Relaxed structures from a DFT study of Cd on Si's site at the 90° Shockley partial in Si (Fd-3m)

They can include metastable forms and reference structures, such as a clean host or a free molecule. Learned potentials proposed many of the starting structures, and made any amorphous part.

The defect in the dipole's cell (CdSi575), relaxed in r2SCAN:
576
Lattice="18.8602 -18.9094 0.0129 21.0645 18.9094 -0.0214 0 0 15.3992" pbc="T T T"
Si 19.642 -16.15 0.018
Si 21.83 -15.35 0.019
Si 15.083 -12.979 0.011
Si 21.738 -12.994 0.013
Si 17.303 -12.194 0.014
Si 23.923 -12.168 0.012
Si 10.554 -9.849 0.012
Si 17.267 -9.829 0.011
Si 23.894 -9.829 0.008
Si 19.491 -9.05 0.01
Si 19.517 -6.689 0.011
Si 28.332 -5.967 0.015
Si 8.257 -5.881 0.01
Si 15.072 -5.889 0.005
Si 21.744 -5.905 0.008
Si 28.355 -3.632 0.015
Si 15.167 -3.524 0.004
Si 21.845 -3.545 0.008
Si 3.674 -2.758 0.022
Si 17.441 -2.752 0.006
Si 24.08 -2.761 -0.002
Si 17.74 -0.403 0.014
Si 1.078 0.396 0.034
Si 19.98 0.399 -0.001
Si 20.267 2.748 0.008
Si 27.075 2.664 -0.008
Si 34.036 2.744 0
Si 7.341 2.79 0.002
Si 13.746 2.895 0.017
Si 22.521 3.539 0.01
Si 15.956 3.608 0.008
Si 36.246 3.564 -0.007
Si 29.38 5.836 0.013
Si 16.016 5.943 0.011
Si 22.625 5.899 0.007
Si 18.227 6.713 0.005
Si 24.872 6.669 0.011
Si 31.625 6.664 -0.006
Si 24.897 9.039 0.005
Si 11.642 9.062 -0.007
Si 18.246 9.059 0.008
Si 13.843 9.836 0.03
Si 20.455 9.85 0.001
Si 27.13 9.828 0.015
Si 20.417 12.206 -0.001
Si 27.101 12.204 0.002
Si 16.005 12.955 -0.006
Si 22.627 12.993 -0.003
Si 22.53 15.352 -0.004
Si 18.082 16.139 -0.006
Si 30.547 -2.845 0.131
Si 3.344 -0.399 0.084
Si 7.628 0.428 0.072
Si 29.39 3.436 0.053
Si 13.812 12.173 0.065
Si 13.348 0.614 0.264
Si 31.064 -0.573 0.444
Si 11.135 0.617 1.255
Si 33.235 -0.577 1.666
Si 11.718 -3.421 1.806
Si 10.58 2.868 1.76
Si 16.324 -16.14 1.94
Si 18.526 -15.345 1.944
Si 18.423 -12.989 1.939
Si 25.025 -12.961 1.923
Si 13.938 -12.201 1.937
Si 20.629 -12.204 1.937
Si 20.59 -9.851 1.934
Si 13.915 -9.823 1.929
Si 27.186 -9.822 1.908
Si 22.796 -9.061 1.935
Si 29.404 -9.097 1.929
Si 9.434 -9.036 1.942
Si 16.15 -9.039 1.939
Si 29.392 -6.777 1.938
Si 16.174 -6.669 1.941
Si 22.813 -6.717 1.933
Si 9.434 -6.632 1.93
Si 25.025 -5.955 1.927
Si 18.419 -5.898 1.938
Si 11.686 -5.819 1.869
Si 25.083 -3.618 1.926
Si 4.829 -3.535 1.95
Si 18.519 -3.537 1.941
Si 33.701 -2.86 1.928
Si 14.055 -2.698 1.909
Si 20.769 -2.75 1.932
Si 27.614 -0.621 1.877
Si 21.052 -0.399 1.915
Si 23.327 0.383 1.866
Si 37.692 0.407 1.917
Si 23.637 2.732 1.92
Si 4.077 2.76 1.934
Si 16.97 2.758 1.937
Si 19.198 3.547 1.934
Si 25.939 3.471 1.919
Si 32.841 3.513 1.923
Si 6.228 3.606 1.905
Si 12.714 3.731 1.922
Si 19.3 5.903 1.93
Si 26.004 5.853 1.923
Si 32.776 5.89 1.918
Si 12.736 6.037 1.931
Si 14.95 6.743 1.935
Si 21.526 6.695 1.929
Si 8.343 6.765 1.863
Si 28.272 9.026 1.936
Si 14.95 9.071 1.946
Si 21.556 9.056 1.928
Si 23.782 9.842 1.927
Si 17.148 9.854 1.93
Si 17.107 12.199 1.928
Si 23.753 12.208 1.924
Si 19.301 12.992 1.923
Si 25.976 13.008 1.927
Si 19.197 15.344 1.916
Si 21.386 16.143 1.916
Si 21.068 18.502 1.926
Si 31.571 -5.971 2.021
Si 27.297 -2.909 1.955
Si 7.053 -2.706 1.957
Si 14.53 -0.371 2.01
Si 4.477 0.413 2.002
Si 16.748 0.404 1.961
Si 30.586 2.776 1.995
Si 28.265 6.623 1.957
Si 31.52 -3.632 2.098
Si 6.79 -0.339 2.107
Cd 29.922 0.371 2.489
Si 11.233 -0.34 3.463
Si 34.208 0.355 3.679
Si 9.47 3.683 3.695
Si 26.089 -9.076 3.842
Si 12.782 -9.02 3.848
Si 12.793 -6.622 3.826
Si 10.656 -2.646 3.754
Si 24.322 -0.415 3.814
Si 36.535 -0.41 3.78
Si 26.573 0.315 3.768
Si 1.095 0.404 3.845
Si 34.001 2.728 3.834
Si 13.688 2.784 3.827
Si 22.534 3.535 3.842
Si 36.224 3.541 3.842
Si 22.636 5.9 3.846
Si 9.452 6.007 3.764
Si 24.885 6.674 3.841
Si 18.235 9.042 3.85
Si 24.914 9.053 3.845
Si 20.408 12.195 3.847
Si 27.145 12.251 3.846
Si 22.616 12.983 3.846
Si 22.511 15.341 3.84
Si 18.087 16.153 3.835
Si 19.648 -16.146 3.869
Si 21.834 -15.344 3.87
Si 15.073 -12.999 3.86
Si 21.735 -12.994 3.863
Si 17.295 -12.209 3.864
Si 23.927 -12.198 3.858
Si 10.552 -9.858 3.865
Si 23.889 -9.856 3.857
Si 17.265 -9.843 3.86
Si 19.489 -9.06 3.86
Si 19.518 -6.7 3.859
Si 26.088 -6.749 3.856
Si 28.306 -6.047 3.866
Si 15.055 -5.863 3.865
Si 21.741 -5.91 3.858
Si 8.32 -5.801 3.864
Si 28.312 -3.741 3.89
Si 21.842 -3.554 3.854
Si 34.789 -3.593 3.873
Si 15.126 -3.488 3.87
Si 8.307 -3.387 3.854
Si 3.648 -2.767 3.864
Si 24.068 -2.769 3.852
Si 17.419 -2.739 3.867
Si 3.329 -0.407 3.869
Si 17.724 -0.39 3.921
Si 13.431 0.427 3.901
Si 19.996 0.397 3.871
Si 20.28 2.748 3.854
Si 27.041 2.659 3.855
Si 7.297 2.892 3.856
Si 29.388 3.403 3.941
Si 15.904 3.556 3.857
Si 29.373 5.816 3.911
Si 15.994 5.909 3.859
Si 18.209 6.691 3.852
Si 31.62 6.651 3.854
Si 11.644 6.772 3.853
Si 11.637 9.091 3.86
Si 13.85 9.829 3.873
Si 20.444 9.839 3.851
Si 27.153 9.858 3.852
Si 13.827 12.155 3.902
Si 16.005 12.971 3.858
Si 30.43 -2.834 4.069
Si 7.704 0.602 4.123
Si 29.819 -0.644 4.796
Si 9.907 0.608 5.125
Si 27.611 -0.651 5.614
Si 10.448 2.851 5.628
Si 11.707 -3.43 5.74
Si 33.387 -0.428 5.722
Si 37.682 0.396 5.7
Si 8.358 6.743 5.715
Si 21.091 18.509 5.739
Si 16.307 -16.152 5.789
Si 18.513 -15.356 5.794
Si 18.416 -12.998 5.791
Si 25.024 -12.948 5.797
Si 13.945 -12.199 5.784
Si 20.624 -12.211 5.79
Si 20.584 -9.857 5.788
Si 13.917 -9.824 5.771
Si 27.194 -9.834 5.762
Si 22.791 -9.07 5.782
Si 29.399 -9.073 5.798
Si 9.43 -9.04 5.79
Si 16.152 -9.044 5.782
Si 29.396 -6.753 5.81
Si 16.179 -6.677 5.779
Si 22.804 -6.727 5.785
Si 9.432 -6.64 5.787
Si 25.011 -5.964 5.781
Si 31.598 -6.006 5.849
Si 18.423 -5.904 5.782
Si 11.679 -5.826 5.764
Si 4.813 -3.552 5.779
Si 25.054 -3.635 5.789
Si 18.528 -3.545 5.78
Si 27.255 -2.933 5.795
Si 20.777 -2.752 5.78
Si 33.691 -2.789 5.788
Si 7.022 -2.708 5.77
Si 14.016 -2.692 5.818
Si 21.069 -0.403 5.785
Si 4.316 0.406 5.82
Si 16.59 0.41 5.845
Si 23.312 0.396 5.761
Si 23.619 2.745 5.772
Si 4.081 2.771 5.782
Si 16.958 2.752 5.784
Si 19.195 3.54 5.775
Si 25.905 3.503 5.758
Si 32.862 3.519 5.79
Si 6.237 3.627 5.8
Si 12.661 3.584 5.754
Si 12.705 5.928 5.762
Si 19.298 5.9 5.776
Si 25.986 5.877 5.772
Si 32.789 5.891 5.775
Si 14.916 6.701 5.782
Si 21.528 6.686 5.772
Si 28.237 6.664 5.802
Si 14.933 9.042 5.794
Si 21.556 9.047 5.772
Si 28.26 9.05 5.785
Si 17.141 9.823 5.774
Si 23.782 9.829 5.771
Si 17.111 12.166 5.768
Si 23.748 12.196 5.767
Si 19.298 12.99 5.769
Si 25.968 12.993 5.768
Si 19.202 15.348 5.762
Si 21.393 16.146 5.764
Si 31.571 -3.684 5.907
Si 6.525 -0.374 5.882
Si 14.267 -0.331 5.947
Si 30.644 2.68 5.893
Si 31.229 0.381 6.276
Si 9.811 -0.372 7.31
Si 10.404 -2.679 7.597
Si 26.715 0.33 7.582
Si 34.51 0.368 7.605
Si 9.466 3.673 7.588
Si 9.444 5.995 7.642
Si 19.646 -16.15 7.718
Si 21.833 -15.349 7.719
Si 15.075 -12.993 7.714
Si 21.741 -12.992 7.714
Si 17.296 -12.2 7.716
Si 23.926 -12.164 7.713
Si 10.549 -9.86 7.716
Si 17.262 -9.835 7.713
Si 23.899 -9.823 7.709
Si 19.487 -9.053 7.712
Si 12.785 -9.048 7.697
Si 26.107 -9.043 7.687
Si 12.812 -6.662 7.675
Si 19.514 -6.692 7.713
Si 26.125 -6.704 7.703
Si 8.255 -5.88 7.709
Si 15.068 -5.893 7.705
Si 21.74 -5.905 7.71
Si 28.339 -5.939 7.728
Si 28.384 -3.594 7.74
Si 34.802 -3.631 7.686
Si 8.18 -3.507 7.698
Si 15.165 -3.527 7.704
Si 21.838 -3.546 7.713
Si 3.673 -2.759 7.718
Si 17.438 -2.753 7.705
Si 24.068 -2.759 7.708
Si 17.741 -0.404 7.711
Si 24.414 -0.413 7.656
Si 36.72 -0.409 7.663
Si 1.08 0.396 7.724
Si 19.982 0.399 7.692
Si 20.269 2.748 7.703
Si 27.023 2.688 7.671
Si 34.021 2.707 7.711
Si 7.341 2.789 7.701
Si 13.748 2.895 7.716
Si 29.333 3.436 7.739
Si 22.523 3.538 7.699
Si 15.958 3.608 7.706
Si 36.229 3.551 7.704
Si 29.361 5.833 7.719
Si 16.017 5.944 7.707
Si 22.623 5.898 7.701
Si 31.61 6.648 7.698
Si 11.648 6.735 7.683
Si 18.229 6.713 7.702
Si 24.871 6.667 7.7
Si 24.895 9.037 7.7
Si 11.645 9.056 7.692
Si 18.246 9.06 7.702
Si 13.849 9.822 7.726
Si 20.456 9.848 7.697
Si 27.127 9.83 7.711
Si 20.417 12.205 7.694
Si 27.099 12.205 7.7
Si 16.017 12.943 7.689
Si 22.627 12.992 7.694
Si 22.529 15.351 7.691
Si 18.098 16.136 7.69
Si 3.345 -0.4 7.777
Si 7.626 0.427 7.772
Si 13.826 12.154 7.76
Si 30.596 -2.842 7.862
Si 13.35 0.614 7.962
Si 31.164 -0.61 8.425
Si 11.136 0.616 8.953
Si 33.363 -0.606 9.39
Si 11.717 -3.42 9.505
Si 10.581 2.867 9.459
Si 16.333 -16.143 9.638
Si 18.532 -15.343 9.642
Si 18.427 -12.986 9.637
Si 25.026 -12.963 9.623
Si 13.899 -12.252 9.636
Si 20.634 -12.197 9.636
Si 13.893 -9.859 9.629
Si 20.598 -9.842 9.633
Si 27.187 -9.825 9.607
Si 16.132 -9.06 9.639
Si 29.405 -9.104 9.627
Si 9.43 -9.035 9.641
Si 22.805 -9.045 9.635
Si 29.4 -6.785 9.635
Si 16.163 -6.684 9.641
Si 22.83 -6.695 9.633
Si 9.433 -6.631 9.629
Si 18.409 -5.906 9.638
Si 25.045 -5.915 9.626
Si 11.685 -5.818 9.568
Si 25.13 -3.564 9.629
Si 4.826 -3.535 9.649
Si 18.509 -3.542 9.642
Si 33.749 -2.901 9.635
Si 20.758 -2.752 9.634
Si 14.055 -2.697 9.608
Si 21.033 -0.399 9.621
Si 27.593 -0.439 9.594
Si 23.298 0.391 9.578
Si 37.719 0.406 9.608
Si 23.622 2.739 9.622
Si 4.078 2.759 9.633
Si 16.973 2.76 9.637
Si 32.735 3.386 9.625
Si 19.202 3.547 9.633
Si 25.916 3.489 9.619
Si 6.229 3.605 9.605
Si 12.716 3.728 9.621
Si 32.723 5.804 9.618
Si 19.301 5.903 9.629
Si 25.991 5.866 9.623
Si 12.739 6.034 9.63
Si 14.953 6.738 9.635
Si 21.527 6.694 9.628
Si 8.344 6.763 9.562
Si 28.265 9.035 9.635
Si 14.955 9.065 9.646
Si 21.555 9.055 9.627
Si 17.153 9.849 9.629
Si 23.782 9.838 9.626
Si 17.115 12.192 9.627
Si 23.752 12.206 9.624
Si 19.307 12.988 9.623
Si 25.974 13.008 9.626
Si 19.206 15.338 9.615
Si 21.392 16.141 9.616
Si 21.085 18.501 9.622
Si 31.591 -6.016 9.72
Si 27.346 -2.796 9.659
Si 7.051 -2.705 9.656
Si 14.531 -0.37 9.709
Si 4.472 0.411 9.702
Si 16.75 0.405 9.661
Si 30.382 2.65 9.723
Si 28.25 6.638 9.655
Si 31.573 -3.692 9.784
Si 6.786 -0.34 9.807
Si 29.783 0.346 10.015
Si 11.234 -0.34 11.162
Si 34.296 0.35 11.373
Si 9.47 3.68 11.394
Si 26.088 -9.076 11.538
Si 12.777 -9.025 11.545
Si 26.088 -6.749 11.549
Si 12.791 -6.626 11.523
Si 24.065 -2.762 11.547
Si 10.656 -2.645 11.453
Si 24.292 -0.407 11.529
Si 36.588 -0.412 11.483
Si 26.512 0.363 11.491
Si 34.001 2.713 11.519
Si 13.689 2.784 11.527
Si 36.222 3.54 11.53
Si 9.452 6.004 11.463
Si 31.611 6.643 11.549
Si 24.912 9.054 11.549
Si 27.143 12.255 11.546
Si 22.616 12.982 11.548
Si 22.511 15.34 11.543
Si 18.104 16.146 11.54
Si 19.652 -16.146 11.567
Si 21.836 -15.344 11.569
Si 15.072 -13.004 11.555
Si 21.737 -12.994 11.561
Si 17.294 -12.209 11.559
Si 23.928 -12.198 11.557
Si 10.549 -9.863 11.56
Si 23.889 -9.855 11.555
Si 17.265 -9.845 11.558
Si 19.489 -9.059 11.557
Si 19.518 -6.7 11.556
Si 28.303 -6.051 11.552
Si 15.052 -5.866 11.563
Si 21.741 -5.906 11.556
Si 8.319 -5.799 11.563
Si 28.321 -3.745 11.56
Si 21.84 -3.551 11.552
Si 34.813 -3.614 11.585
Si 15.123 -3.489 11.57
Si 8.306 -3.385 11.553
Si 3.648 -2.768 11.566
Si 17.415 -2.739 11.568
Si 3.327 -0.408 11.574
Si 17.72 -0.39 11.625
Si 1.093 0.402 11.552
Si 13.432 0.427 11.601
Si 19.991 0.399 11.58
Si 20.279 2.75 11.559
Si 26.992 2.694 11.579
Si 7.297 2.891 11.556
Si 22.534 3.538 11.553
Si 15.906 3.556 11.558
Si 29.357 5.836 11.607
Si 15.995 5.909 11.561
Si 22.633 5.902 11.551
Si 18.211 6.69 11.554
Si 24.883 6.675 11.551
Si 11.645 6.767 11.551
Si 18.236 9.042 11.553
Si 11.641 9.084 11.557
Si 13.857 9.814 11.578
Si 20.445 9.837 11.553
Si 27.149 9.863 11.554
Si 13.84 12.136 11.609
Si 20.408 12.194 11.551
Si 16.018 12.954 11.564
Si 30.454 -2.88 11.711
Si 29.323 3.44 11.662
Si 7.702 0.601 11.823
Si 29.882 -0.631 12.19
Si 9.906 0.607 12.824
Si 27.693 -0.631 13.233
Si 10.447 2.85 13.328
Si 11.707 -3.429 13.438
Si 33.433 -0.42 13.386
Si 37.682 0.397 13.422
Si 8.357 6.742 13.413
Si 16.311 -16.149 13.48
Si 18.516 -15.354 13.488
Si 18.418 -12.995 13.487
Si 25.024 -12.949 13.495
Si 13.95 -12.194 13.478
Si 20.626 -12.208 13.487
Si 20.587 -9.853 13.485
Si 13.919 -9.82 13.468
Si 27.193 -9.836 13.458
Si 22.794 -9.064 13.479
Si 29.401 -9.078 13.49
Si 9.43 -9.038 13.486
Si 16.154 -9.041 13.48
Si 29.396 -6.759 13.495
Si 16.18 -6.675 13.477
Si 22.811 -6.719 13.481
Si 9.432 -6.639 13.483
Si 25.02 -5.953 13.473
Si 31.596 -6.005 13.539
Si 18.424 -5.902 13.48
Si 11.679 -5.825 13.462
Si 4.813 -3.552 13.482
Si 25.075 -3.618 13.474
Si 18.527 -3.544 13.479
Si 27.283 -2.913 13.461
Si 20.776 -2.751 13.479
Si 33.684 -2.789 13.478
Si 7.023 -2.708 13.471
Si 14.015 -2.691 13.518
Si 21.067 -0.402 13.495
Si 4.315 0.406 13.523
Si 16.587 0.41 13.548
Si 23.31 0.397 13.481
Si 23.618 2.747 13.489
Si 4.08 2.77 13.483
Si 16.958 2.752 13.486
Si 19.194 3.541 13.479
Si 25.904 3.507 13.502
Si 32.873 3.529 13.471
Si 6.237 3.626 13.5
Si 12.661 3.584 13.454
Si 12.705 5.928 13.463
Si 19.298 5.9 13.479
Si 25.986 5.88 13.487
Si 32.794 5.9 13.468
Si 14.916 6.7 13.487
Si 21.527 6.687 13.477
Si 28.236 6.671 13.507
Si 14.933 9.041 13.504
Si 21.555 9.048 13.476
Si 28.259 9.056 13.485
Si 17.141 9.821 13.48
Si 23.782 9.83 13.475
Si 17.112 12.163 13.48
Si 23.748 12.196 13.47
Si 19.298 12.989 13.475
Si 25.968 12.993 13.471
Si 19.203 15.347 13.472
Si 21.394 16.145 13.471
Si 21.091 18.508 13.454
Si 31.558 -3.682 13.588
Si 6.524 -0.374 13.584
Si 14.265 -0.331 13.647
Si 30.646 2.716 13.556
Si 31.253 0.409 13.73
Si 9.812 -0.372 15.01
Si 10.405 -2.679 15.296
Si 24.468 -0.419 15.348
Si 26.815 0.292 15.271
Si 34.462 0.391 15.318
Si 9.466 3.675 15.287
Si 9.443 5.997 15.341
Si 26.102 -9.052 15.383
Si 12.791 -9.039 15.395
Si 12.815 -6.656 15.373
Si 26.115 -6.716 15.397
Si 34.777 -3.616 15.391
Si 8.181 -3.508 15.398
Si 36.684 -0.408 15.378
Si 11.647 6.739 15.383
